Calculated properties

Formula	Space group	Case	Functional	Remark	Result
a-InGaO (In:Ga = 3:1)	-	O atom (bonded to 3 In and 1 Ga; 3.44 Å from the defect) at interstitial H (charge -1; as a hydroxyl; nearest metals Ga at 2.7 Å, Ga at 2.7 Å, In at 2.8 Å, In at 2.8 Å and Ga at 3.2 Å)	r2SCAN	such values missed their lab check; a learned potential made the glass; metals trap two of the electrons, and in HSE06 such forms are almost never as stable as charge +1; includes a lasting rearrangement of the glass	C_Q (e²qQ/h) of ¹⁷O 2.58 MHz; quadrupolar asymmetry 0.10
reaction of Ta(NH$_{2}$)$_{3}$Br$_{2}$ with NH$_{3}$ to form Ta(NH$_{2}$)$_{4}$Br and HBr in the gas phase	-	-	ωB97X-D3(BJ)	-	S(products) − S(reactants) at 298 K and 1 bar 1.5 J/(mol K); ΣZPE(products) − ΣZPE(reactants) -7.9 kJ/mol
MgZnO$_{2}$ (Pmc2₁) containing 6.6×10²⁰ cm⁻³ Mo dopants on Mg sites (Mo occupancy of 3.12% of the Mg sites)	-	ordered alloy, periodic array of neutral dopants, at the undoped r2SCAN lattice, site symmetry 1, no spin-orbit coupling	r2SCAN	not checked against measurements; another form is close in energy, and other methods may prefer it	centroid of the minority-spin Mo d resonance in the conduction band, measured from the valence band maximum 4.76 eV; bottom of the minority-spin Mo d level in the conduction band above the valence band edge 4.34 eV; upper band edge of the Mo d level (minority spin) in the CB above the VB edge 5.80 eV; electron occupancy of the spin-down (minority) Mo d level in the conduction band 0.0 %; localisation on Mo of the minority-spin Mo d level resonant in the conduction band 59 %
H2 adsorbed on bare rutile TiO2(110)	-	coverage 0.87 per nm², intact	rev-vdW-DF2//r2SCAN+rVV10	depends on the slab's thickness	energy of adsorption, negative when adsorption is favorable -0.15 eV
gas-phase ion-pair formation e⁻ + Mo(NtBu)(NH2) → Mo(NH2)⁻ + NtBu⁺ (rearranged) + e⁻	-	-	CCSD(T)//ωB97X-D3(BJ)	not checked against measurements	thermochemical threshold E$_{th}$(0 K) 10.45 eV
amorphous SiO$_{2}$ surface with an F coverage of 4.1 nm⁻²	-	etch step (*O)SiF3 + Cl2(g) → *OCl + SiClF3(g) (Cl2 breaking the last Si-O back bond; once the site has reacted with 2 HF), initial first coordination shell of one Si: F at 1.56, 1.57, 1.57 Å and O at 1.60 Å, in-plane cell area 1.45 nm²	ωB97M-V//r2SCAN+rVV10	not checked against measurements; one patch of a glass that a learned potential made; one site of one small amorphous model; the surface is metastable, as it has a lower form	initial-state adsorption energy E$_{ads}$ (negative values indicate binding) -0.23 eV; ΔE$_{rxn}$ (separated reactants → separated products) 1.81 eV; most favorable ΔE$_{r}$ among the sites examined, with reactants and products both at infinite separation 1.45 eV; E(adsorbed products) − E(separated reactants) 1.51 eV
zinc blende Al0.75Sc0.25N with P on 2.08% of the anion sites	-	stress-free, one quasi-random Al36Sc12PN47 cell	r2SCAN+rVV10	-	effective coordination number of aluminum 3.9; mean interatomic distance from Al to its bonded neighbors 1.909 Å; effective coordination number of scandium 4.0; mean interatomic distance from Sc to its bonded neighbors 2.073 Å; effective coordination number of nitrogen 3.8; mean interatomic distance from N to its bonded neighbors 1.935 Å
diffusion of the substitutional Zn–V_Al complex along the [1$\bar{1}$0]-axis Σ3 (111) symmetric tilt grain boundary of IrAl (CsCl type)	-	-	RPBE	not checked against measurements	barrier height for diffusive migration along [1$\bar{1}$0] 1.11 eV; barrier height for diffusive migration along [11$\bar{2}$] 1.11 eV; lowest activation energy for migration along the boundary minus that in the bulk -1.16 eV; migration barrier in the easiest direction minus the bulk's, plus the segregation energy 0.55 eV
CH2CH(CH2)N adsorbed on Al-terminated NiAl(100)	-	-	rev-vdW-DF2	this method missed its lab check	formation energy referenced to gas-phase CH$_{4}$, NH$_{3}$ and H$_{2}$ 0.93 eV
SiF$_{3}$ adsorbed on the Si-terminated TaSi$_{2}$(10$\bar{1}$2) surface pre-covered by 3.9 Cl nm⁻²	-	A = 1.53 nm²	rev-vdW-DF2	-	minimum Si-Si bond length between adsorbate and surface 2.34 Å; maximum F–Si bond distance in the adsorbate 1.61 Å
an antiparallel bilayer of H-WTe2 on GaS in AbbA BaB stacking	-	sites lettered from the bottom, anions in capitals, strained to a common lattice	HSE06 on r2SCAN+rVV10 geometries	not checked against measurements	valence band edge E$_{v}$(K) relative to the vacuum above the top surface -5.027 eV; proportion of the valence-band-edge state localised in layer 1 from the bottom 0.00 %; proportion of the valence-band-edge state localised in layer 2 from the bottom 100 %; energy of the conduction band bottom at K with the top-side vacuum level set to zero -3.612 eV; layer 1 contribution to the CBM (layers counted from the bottom) 0.00 %; layer 2 contribution to the CBM (layers counted from the bottom) 100 %
non-crystalline Al$_{2}$O$_{3}$ layer over a non-crystalline InGaZn$_{4}$O$_{7}$ underlayer	-	Zn atom (bonded to 3 O at 1.95 to 2.15 Å and 1 C at 2.13 Å; bonded to the added C; 2.0 Å into the amorphous InGaZn4O7 from the interface) at C on O's site with added H (charge 0; spin moment 1 μB; 1.4 Å into the amorphous InGaZn4O7 from the interface) in a stack	PBEsol ΔSCF on HSE06 geometries	atoms' shifts narrowly missed their lab check; one small model of the interface; the mean of any spin-split line; includes a wider rearrangement of the stack; atoms move off their sites	Zn 2p CLS vs. mean BE inside defect-free a-InGaZn$_{4}$O$_{7}$ 0.15 eV
amorphous indium gallium zinc oxide with an atomic ratio of In:Ga:Zn = 1:3:6	-	O atom (bonded to 4 Zn; 2.50 Å from the defect) at interstitial H (charge -1; as H on metal; nearest metals Zn at 1.6 Å, Zn at 1.7 Å, Zn at 2.8 Å, Zn at 2.8 Å and Ga at 2.9 Å)	HSE06 on r2SCAN geometries	such values missed their lab check; a learned potential made the glass; usually not the lowest form at this charge; includes a lasting rearrangement of the glass; the sign means little, as η is near 1	C_Q (e²qQ/h) of ¹⁷O -1.84 MHz
monoclinic (P21/c) ZrO2 with Sc on 6.25% of the cation sites and W on 3.12% of the cation sites	-	stress-free, one quasi-random Zr29Sc2WO64 cell	HSE06 on r2SCAN+rVV10 geometries	not checked against measurements	relative energy with respect to the ferroelectric Pca2_1 phase -60.2 meV per formula unit
gas-phase abstraction Ru(EtCp)(dmpd) + F → Ru(CH3C(CH2)CHC(CH2)CH2)(EtCp) + HF	-	dmpd: 2,4-dimethylpentadienyl	transition-state theory with Eckart tunneling on PW6B95-D3(BJ)//ωB97X-D3(BJ)	not checked against measurements; in ωB97M-V at 300 °C it's limited by collisions, so only an upper bound; overstated, as the saddle lies below the reactants	decadic logarithm of the reaction rate constant in cm³ per molecule per second at 100 °C in the high-pressure limit -9.3; decadic logarithm of the reaction rate constant in cm³ per molecule per second at 200 °C in the high-pressure limit -9.2; decadic logarithm of the reaction rate constant in cm³ per molecule per second at 300 °C in the high-pressure limit -9.2; decadic logarithm of the reaction rate constant in cm³ per molecule per second at 400 °C in the high-pressure limit -9.2
gaseous Hf(NH2)(NMe2)3	-	name: amidotris(dimethylamido)hafnium	binary-encounter-Bethe (BEB) theory on G0W0 levels//ωB97X-D3(BJ)	not checked against measurements	total ionization cross section at an incident electron energy of 50 eV 33.1 Å²; total ionization cross section at an incident electron energy of 70 eV 34.8 Å²; total ionization cross section at an incident electron energy of 100 eV 33.7 Å²; total ionization cross section at an incident electron energy of 200 eV 26.6 Å²; total ionization cross section at an incident electron energy of 500 eV 15.5 Å²; total ionization cross section at an incident electron energy of 1000 eV 9.39 Å²
HfO$_{2}$, tetragonal, S.G. P42/nmc, cation sites 3.12% Al and 3.12% V	-	fully relaxed Hf$_{30}$AlVO$_{64}$ supercell, one special quasi-random structure	HSE06 on r2SCAN+rVV10 geometries	not checked against measurements; the tetragonal cell is distorted, and is tetragonal only on average	calculated E$_{g}$ (counting any defect levels) 3.70 eV
gaseous Ge(O)H2	-	name: dihydridooxogermanium	binary-encounter-Bethe (BEB) theory on G0W0 levels//ωB97X-D3(BJ)	not checked against measurements	electron impact energy at maximum σ$_{ion}$ 72 eV
NH$_{2}$/NH-terminated β-Si$_{3}$N$_{4}$(0001) (6.0 NH$_{2}$/nm², 6.0 NH/nm²)	-	etch step (*N)2(*NH)Ti(NH2) + HF(g) + H2O(g) → (*N)2(*NH)TiF + H2O(g) + NH3(g) (HF replacing NH2, with H2O as the proton's relay; Ti in place of the reacting Si atom), in-plane cell area of 1.50 nm²	transition-state theory on HSE06-D3(BJ)//r2SCAN+rVV10	r2SCAN+rVV10 missed its lab check on barriers; a higher saddle may lie on the way; a proton is already shared or passed in the adsorbed state	log₁₀ of the surface reaction rate constant k (s⁻¹) from the adsorbed state at 25 °C 7.8; log₁₀ of the surface reaction rate constant k (s⁻¹) from the adsorbed state at 250 °C 9.8; log₁₀ of the surface reaction rate constant k (s⁻¹) from the adsorbed state at 600 °C 11.0
Zn$_{2}$SiO$_{4}$ in non-crystalline form	-	reaction Zn-O + HF → Zn-F + H-O of one molecule with one Zn-O bond, product configuration, at one 2.04 Å Zn–O bond chosen for a low transition state, attacked Zn bonded to 5 O, leaving O bonded to 1 Si and 2 Zn at 104° and 125° to it	r2SCAN+rVV10	a learned potential made the glass; other bonds change too; the molecule falls apart with no barrier	net Bader charge of the zinc atom under attack 1.39 e; Bader charge of the leaving oxygen -1.48 e; Bader charge on the F atom of the molecule -0.78 e; Bader charge q(H) of the transferred atom 0.68 e
bcc Mo Σ13(431)[$\bar{1}$11] symmetric tilt GB with Mg solute	-	substitutional solute on the Mo site, 0.99 atoms nm⁻²	PBEsol + Landauer transport	the same calculation in r2SCAN missed its lab check on pure metals' clean boundaries; may not be converged	impurity-induced excess boundary resistance (resistance × area) 0.030 fΩ m²; specific resistance (resistance × area) 0.800 fΩ m²; electron reflection coefficient R (mean) 49.6 %; Landauer conductance per unit area 0.6195 ×10¹⁵ S/m²
alpha-Al2O3	R-3c	Mo on Al's site, net spin 0 μB at charge -3 and 1 μB at charge -4, in a metastable form at charge -3	HISS	a lower electronic state was found; an unsure charge correction; such barriers missed their lab check, and real ones can be far lower	classical electron capture barrier at charge -3 from the configuration coordinate diagram 0.32 eV; nonradiative electron capture barrier in the Marcus approximation, charge state -3 before capture 0.32 eV
OH-terminated amorphous InGaZnO$_{4}$ (6.9 OH nm⁻²)	-	reaction O-H* + SiCl4 → O-SiCl3* + HCl (first ligand exchange), simulation cell of area 1.16 nm²	r2SCAN+rVV10	this method missed its lab check on barriers; a higher saddle may lie on the way; one patch of a glass that a learned potential made	E(TS) − E(adsorbed reactants) 0.92 eV; energy of the activated complex with the isolated reactants taken as zero -0.32 eV; reverse activation barrier E$_{a}$,r with respect to the adsorbed products 0.92 eV; maximum rise in energy from any state to a later one on the full reaction and desorption profile 0.92 eV
AlN	-	Ge$_{Al}$–Zr$_{Al}$ complex, most stable geometry for each charge state	DD-r2SCAN	not checked against measurements	ΔV$_{rel}$ (q = -1, E$_{F}$ = E$_{V}$) 16.2 Å^3; relaxation volume for q = -1, E$_{F}$ at the CBM 9.1 Å^3; dΔE_f/dε for (001) in-plane biaxial strain (positive in tension), q = -1, ε$_{F}$ = 0 at the VBM -421 meV/%; lowest slope of formation energy vs. tensile strain among defect orientations, uniaxial stress along [100], charge -1, Fermi level at the valence band maximum -151 meV/%; strain coefficient of the formation energy (tension positive) for uniaxial loading along [100] with free lateral relaxation, most positive over orientations, charge -1, Fermi level at E$_{V}$ -149 meV/%
wurtzite GaN	P63mc	Fe on Ga's site next to Mg on Ga's site, charge 0, spin 2, about Cs symmetry	r2SCAN on HSE06 geometries	-	total iron spin population 3.49 electrons; total gallium spin population 0.14 electrons; total magnesium spin population 0.00 electrons; total nitrogen spin population 0.36 electrons
wurtzite AlN with Be on 12.5% of the cation sites and Ti on 12.5% of the cation sites	-	stress-free, one quasi-random Al36Be6Ti6N48 cell, uniform polarization reversal through the layered hexagonal structure	HSE06 on r2SCAN+rVV10 geometries	-	calculated E$_{g}$ (at the transition state) 2.09 eV
a shorted capacitor of polar (Pca21) Hf0.5Zr0.5O2 (001) between Mo(110) electrodes	-	8 cation planes thick, ordered alloy, bcc Mo strained to fit the film, abrupt single-domain model, polarization counted from cubic fluorite, with 1/2 N added for each outermost cation at its top interface, polarized toward the top interface	RPBE on r2SCAN+rVV10 geometries	not checked against measurements	top-contact Schottky barrier for electrons minus that of the stoichiometric contact 0.21 eV
Si0.5Ge0.5(100)-(2×1), with one H on each dimer atom	-	etch step (*Ge)(*Si)(*SiH)GeH + HF(g) → (*Si)(*SiH)GeHF + *GeH (HF breaking the Ge-Ge back bond), at the Ge that starts bonded to H at 1.54, Si at 2.40, Si at 2.46 and Ge at 2.44 Å, whose 2.44 Å bond breaks, 1.22 nm² cell	rev-vdW-DF2//r2SCAN+rVV10	not checked against measurements; one random arrangement of the alloy	binding energy of the reactant to the surface (negative if bound) -0.20 eV; energy change on forming the product from the separated reactants 0.49 eV
layer of adsorbed CHC on the Al/Cu-terminated (101) facet of θ-CuAl$_{2}$	-	A = 1.41 nm²	r2SCAN+rVV10//rev-vdW-DF2	not checked against measurements; the surface itself rearranges; lies above a mixture of thinner and denser layers in rev-vdW-DF2	average formation energy per adsorbed species at 7.1 per square nanometre, relative to CH$_{4}$ and H$_{2}$ in the gas phase 3.76 eV; average formation energy per adsorbed species at 9.9 per square nanometre, relative to CH$_{4}$ and H$_{2}$ in the gas phase 4.00 eV
a-GaZnO (Ga:Zn = 1:2)	-	Zn atom (with a share of the trapped electrons; neighbours O at 2.00, 2.18 and 2.30 Å; nearest metal Zn at 2.44 Å; 2.8 Å from the defect) at an O vacancy holding one H (charge -1; as H on metal; the missing O was bonded to 1 Ga and 3 Zn; nearest metals Ga at 1.8 Å, Zn at 2.1 Å, Zn at 2.2 Å, Zn at 2.8 Å and Zn at 3.2 Å)	LAK on r2SCAN geometries	such values missed their lab check; a learned potential made the glass; metals trap two of the electrons, and in HSE06 such forms are almost never as stable as charge +1	⁶⁷Zn quadrupole coupling C_Q (eQV_zz/h) -29.2 MHz; quadrupolar asymmetry 0.59
clean Ru(0001)	-	ordered monolayer of the carboxylic acid C12H25NO2 (R-COOH → RCOO* + ½ H2, R = 11-aminoundecyl), 5.29 molecules per square nanometre, with 1 in the computational cell	optB88-vdW on rev-vdW-DF2 geometries	not checked against measurements	average reaction energy per adsorbate (uncoated surface and gas as reference, negative = favourable) -2.69 eV
MgO	-	Re$_{Mg}$, spin magnetic moments of 3 and 2 μB in charge states +2 and +1, respectively	HISS	this method missed its lab check	(+1/+2) CTL above the VBM 4.21 eV; (+1/+2) CTL below the CBM 3.60 eV